- Cs<sub>2</sub>TlInBr<sub>6</sub> (space group Fm-3m, cubic): r2SCAN+rVV10 density of states effective mass for electrons 0.78 m₀, N<sub>C</sub> (300 K) 1.7e+19 cm^-3, energy separation to the next conduction band 3.17 eV, hole mass 0.60 m₀, m*<sub>DOS</sub>,h 2.1 m₀, effective DOS N<sub>v</sub> (T = 300 K) 7.6e+19 cm^-3
- NaAg3Br4 (space group I-42m): r2SCAN+rVV10 density of states effective mass for electrons 0.30 m₀, N<sub>C</sub> (300 K) 4.1e+18 cm^-3, energy separation to the next conduction band 2.64 eV, hole mass 1.6 m₀, m*<sub>DOS</sub>,h 2.5 m₀, effective DOS N<sub>v</sub> (T = 300 K) 9.7e+19 cm^-3
- NaTlMoBr<sub>6</sub> (space group P-31c, trigonal): r2SCAN+U+rVV10 density of states effective mass for electrons 16 m₀, N<sub>C</sub> (300 K) 1.6e+21 cm^-3, energy offset of the next same-spin conduction band 2.04 eV, hole mass 3.3 m₀, m*<sub>DOS</sub>,h 8.4 m₀, effective DOS N<sub>v</sub> (T = 300 K) 6.2e+20 cm^-3
- RbLiHfO<sub>3</sub> (space group Cmcm, orthorhombic): DFT (r2SCAN) density of states effective mass for electrons 2.5 m₀, N<sub>C</sub> (300 K) 9.8e+19 cm^-3, energy separation to the next conduction band 1.20 eV, hole mass 4.4 m₀, m*<sub>DOS</sub>,h 18 m₀, effective DOS N<sub>v</sub> (T = 300 K) 2e+21 cm^-3
- BaAuScSe<sub>2</sub>S (space group Cmcm, orthorhombic): DFT (r2SCAN) density of states effective mass for electrons 1.1 m₀, N<sub>C</sub> (300 K) 3e+19 cm^-3, energy separation to the next conduction band 0.01 eV, hole mass 0.61 m₀, m*<sub>DOS</sub>,h 0.73 m₀, effective DOS N<sub>v</sub> (T = 300 K) 1.6e+19 cm^-3
- RaWO<sub>4</sub> (space group I4<sub>1</sub>/a, tetragonal): DFT (r2SCAN) density of states effective mass for electrons 3.8 m₀, N<sub>C</sub> (300 K) 1.8e+20 cm^-3, energy separation to the next conduction band 0.00 eV, hole mass 5.1 m₀, m*<sub>DOS</sub>,h 12 m₀, effective DOS N<sub>v</sub> (T = 300 K) 1.1e+21 cm^-3
- Na<sub>6</sub>OBr<sub>4</sub> (space group R-3c, rhombohedral): DFT (r2SCAN) density of states effective mass for electrons 0.35 m₀, N<sub>C</sub> (300 K) 5.2e+18 cm^-3, energy separation to the next conduction band 2.11 eV, hole mass 2.4 m₀, m*<sub>DOS</sub>,h 9.7 m₀, effective DOS N<sub>v</sub> (T = 300 K) 7.6e+20 cm^-3
- AgTeS<sub>2</sub>O<sub>8</sub> (space group C2/m, monoclinic): r2SCAN+rVV10 density of states effective mass for electrons 7.8 m₀, N<sub>C</sub> (300 K) 5.5e+20 cm^-3, energy offset of the next same-spin conduction band 1.35 eV, hole mass 3.1 m₀, m*<sub>DOS</sub>,h 4.9 m₀, effective DOS N<sub>v</sub> (T = 300 K) 2.7e+20 cm^-3
- BaY<sub>2</sub>Si<sub>2</sub>O<sub>7</sub>F<sub>2</sub> (space group P-1, triclinic): DFT (r2SCAN) density of states effective mass for electrons 1.0 m₀, N<sub>C</sub> (300 K) 2.5e+19 cm^-3, energy separation to the next conduction band 0.25 eV, hole mass 10 m₀, m*<sub>DOS</sub>,h 7.9 m₀, effective DOS N<sub>v</sub> (T = 300 K) 5.5e+20 cm^-3
- Ca<sub>4</sub>MgSe<sub>5</sub> (space group R-3m, rhombohedral): r2SCAN+rVV10 density of states effective mass for electrons 1.1 m₀, N<sub>C</sub> (300 K) 2.9e+19 cm^-3, energy separation to the next conduction band 0.55 eV, hole mass 0.79 m₀, m*<sub>DOS</sub>,h 0.80 m₀, effective DOS N<sub>v</sub> (T = 300 K) 1.8e+19 cm^-3
- FeMoF<sub>5</sub> (space group C2/c, monoclinic): r2SCAN+U density of states effective mass for electrons 0.72 m₀, N<sub>C</sub> (300 K) 1.5e+19 cm^-3, energy offset of the next same-spin conduction band 0.49 eV, energy separation to the opposite-spin conduction band minimum 0.26 eV, hole mass 13 m₀, m*<sub>DOS</sub>,h 11 m₀
- Sr<sub>2</sub>HfSe<sub>4</sub> (space group Pbam, orthorhombic): r2SCAN+rVV10 density of states effective mass for electrons 0.99 m₀, N<sub>C</sub> (300 K) 2.5e+19 cm^-3, energy separation to the next conduction band 0.00 eV, hole mass 0.65 m₀, m*<sub>DOS</sub>,h 0.64 m₀, effective DOS N<sub>v</sub> (T = 300 K) 1.3e+19 cm^-3
- Na3AsS4 (space group I-43m): DFT (r2SCAN) density of states effective mass for electrons 0.62 m₀, N<sub>C</sub> (300 K) 1.2e+19 cm^-3, energy separation to the next conduction band 2.51 eV, hole mass 1.5 m₀, m*<sub>DOS</sub>,h 2.8 m₀, effective DOS N<sub>v</sub> (T = 300 K) 1.2e+20 cm^-3
- LaTmS<sub>3</sub> (space group Pnma, orthorhombic): DFT (r2SCAN) density of states effective mass for electrons 0.47 m₀, N<sub>C</sub> (300 K) 8.2e+18 cm^-3, energy separation to the next conduction band 0.13 eV, hole mass 1.5 m₀, m*<sub>DOS</sub>,h 1.4 m₀, effective DOS N<sub>v</sub> (T = 300 K) 4.1e+19 cm^-3
- SrCaF4 (space group I41/amd): DFT (r2SCAN) density of states effective mass for electrons 0.55 m₀, N<sub>C</sub> (300 K) 1e+19 cm^-3, energy separation to the next conduction band 0.91 eV, hole mass 2.7 m₀, m*<sub>DOS</sub>,h 7.3 m₀, effective DOS N<sub>v</sub> (T = 300 K) 5e+20 cm^-3
- CsHgBr<sub>2</sub>F (space group P2<sub>1</sub>/m, monoclinic): r2SCAN+rVV10 density of states effective mass for electrons 0.48 m₀, N<sub>C</sub> (300 K) 8.3e+18 cm^-3, energy separation to the next conduction band 0.68 eV, hole mass 2.9 m₀, m*<sub>DOS</sub>,h 4.1 m₀, effective DOS N<sub>v</sub> (T = 300 K) 2.1e+20 cm^-3
- GaNbF<sub>6</sub> (space group P312, trigonal): DFT (r2SCAN) density of states effective mass for electrons 16 m₀, N<sub>C</sub> (300 K) 1.6e+21 cm^-3, energy separation to the next conduction band 0.01 eV, hole mass 1.8 m₀, m*<sub>DOS</sub>,h 1.8 m₀, effective DOS N<sub>v</sub> (T = 300 K) 5.9e+19 cm^-3
- barium titanium oxide (space group P-3m1, trigonal): DFT (r2SCAN) density of states effective mass for electrons 0.97 m₀, N<sub>C</sub> (300 K) 2.4e+19 cm^-3, energy separation to the next conduction band 0.08 eV, hole mass 4.5 m₀, m*<sub>DOS</sub>,h 5.6 m₀, effective DOS N<sub>v</sub> (T = 300 K) 3.4e+20 cm^-3
- Ca2HoUO6 (space group R3): r2SCAN+U density of states effective mass for electrons 7.4 m₀, N<sub>C</sub> (300 K) 5.1e+20 cm^-3, energy offset of the next same-spin conduction band 0.00 eV, energy separation to the opposite-spin conduction band minimum 0.20 eV, m*<sub>DOS</sub>,h 37 m₀, effective DOS N<sub>v</sub> (T = 300 K) 5.8e+21 cm^-3
- sodium orthotitanate (space group P-1, triclinic): DFT (r2SCAN) density of states effective mass for electrons 0.63 m₀, N<sub>C</sub> (300 K) 1.2e+19 cm^-3, energy separation to the next conduction band 0.98 eV, hole mass 21 m₀, m*<sub>DOS</sub>,h 21 m₀, effective DOS N<sub>v</sub> (T = 300 K) 2.5e+21 cm^-3
- La<sub>2</sub>Mg<sub>3</sub>SiP<sub>6</sub> (space group Pnma, orthorhombic): DFT (r2SCAN) density of states effective mass for electrons 1.4 m₀, N<sub>C</sub> (300 K) 4.1e+19 cm^-3, energy separation to the next conduction band 0.00 eV, hole mass 1.2 m₀, m*<sub>DOS</sub>,h 3.7 m₀, effective DOS N<sub>v</sub> (T = 300 K) 1.8e+20 cm^-3
- barium hexaselenohypodiphosphate (space group R-3, rhombohedral): r2SCAN+rVV10 density of states effective mass for electrons 0.37 m₀, N<sub>C</sub> (300 K) 5.6e+18 cm^-3, energy separation to the next conduction band 0.35 eV, hole mass 0.79 m₀, m*<sub>DOS</sub>,h 4.6 m₀, effective DOS N<sub>v</sub> (T = 300 K) 2.5e+20 cm^-3
- RbYHgS3 (space group Cmcm): r2SCAN+rVV10 density of states effective mass for electrons 0.36 m₀, N<sub>C</sub> (300 K) 5.5e+18 cm^-3, energy separation to the next conduction band 0.83 eV, hole mass 1.4 m₀, m*<sub>DOS</sub>,h 2.0 m₀, effective DOS N<sub>v</sub> (T = 300 K) 7.3e+19 cm^-3
- Fr<sub>3</sub>Mn<sub>2</sub>Br<sub>7</sub> (space group I4/mmm, tetragonal): r2SCAN+U+rVV10 density of states effective mass for electrons 0.40 m₀, N<sub>C</sub> (300 K) 6.3e+18 cm^-3, energy offset of the next same-spin conduction band 0.19 eV, hole mass 3.6 m₀, m*<sub>DOS</sub>,h 6.9 m₀, effective DOS N<sub>v</sub> (T = 300 K) 4.5e+20 cm^-3
- CsLa<sub>2</sub>CuS<sub>4</sub> (space group Cmcm, orthorhombic): r2SCAN+rVV10 density of states effective mass for electrons 0.92 m₀, N<sub>C</sub> (300 K) 2.2e+19 cm^-3, energy separation to the next conduction band 0.00 eV, hole mass 3.1 m₀, m*<sub>DOS</sub>,h 5.4 m₀, effective DOS N<sub>v</sub> (T = 300 K) 3.2e+20 cm^-3
- Tl<sub>5</sub>LaSe<sub>4</sub> (space group C2/m, monoclinic): r2SCAN+rVV10 density of states effective mass for electrons 0.90 m₀, N<sub>C</sub> (300 K) 2.1e+19 cm^-3, energy separation to the next conduction band 0.86 eV, hole mass 0.35 m₀, m*<sub>DOS</sub>,h 0.46 m₀, effective DOS N<sub>v</sub> (T = 300 K) 7.8e+18 cm^-3
- HoP<sub>3</sub>O<sub>9</sub> (space group Cc, monoclinic): DFT (r2SCAN) density of states effective mass for electrons 0.55 m₀, N<sub>C</sub> (300 K) 1e+19 cm^-3, energy separation to the next conduction band 0.96 eV, hole mass 7.7 m₀, m*<sub>DOS</sub>,h 10 m₀, effective DOS N<sub>v</sub> (T = 300 K) 8.2e+20 cm^-3
- Pb4SeBr6 (space group Imm2): r2SCAN+rVV10 density of states effective mass for electrons 0.61 m₀, N<sub>C</sub> (300 K) 1.2e+19 cm^-3, energy separation to the next conduction band 0.34 eV, hole mass 5.3 m₀, m*<sub>DOS</sub>,h 6.8 m₀, effective DOS N<sub>v</sub> (T = 300 K) 4.5e+20 cm^-3
- CsAgInBr<sub>6</sub> (space group C2, monoclinic): r2SCAN+rVV10 density of states effective mass for electrons 7.8 m₀, N<sub>C</sub> (300 K) 5.5e+20 cm^-3, energy offset of the next same-spin conduction band 2.23 eV, hole mass 26 m₀, m*<sub>DOS</sub>,h 10 m₀, effective DOS N<sub>v</sub> (T = 300 K) 8.4e+20 cm^-3
- Li<sub>2</sub>Sr<sub>2</sub>Al(PO<sub>4</sub>)<sub>3</sub> (space group P2<sub>1</sub>/c, monoclinic): DFT (r2SCAN) density of states effective mass for electrons 0.55 m₀, N<sub>C</sub> (300 K) 1e+19 cm^-3, energy separation to the next conduction band 0.08 eV, hole mass 15 m₀, m*<sub>DOS</sub>,h 8.5 m₀, effective DOS N<sub>v</sub> (T = 300 K) 6.3e+20 cm^-3
- Ag<sub>6</sub>ClF<sub>7</sub> (space group R3, rhombohedral): DFT (r2SCAN) density of states effective mass for electrons 16 m₀, N<sub>C</sub> (300 K) 1.6e+21 cm^-3, energy separation to the next conduction band 1.58 eV, hole mass 1.7 m₀, m*<sub>DOS</sub>,h 7.9 m₀, effective DOS N<sub>v</sub> (T = 300 K) 5.5e+20 cm^-3
- Fr<sub>2</sub>TlMo<sub>3</sub>F<sub>12</sub> (space group R-3m, rhombohedral): r2SCAN+U density of states effective mass for electrons 1.2 m₀, N<sub>C</sub> (300 K) 3.5e+19 cm^-3, energy offset of the next same-spin conduction band 0.27 eV, energy separation to the opposite-spin conduction band minimum 0.13 eV, hole mass 4.2 m₀, m*<sub>DOS</sub>,h 4.6 m₀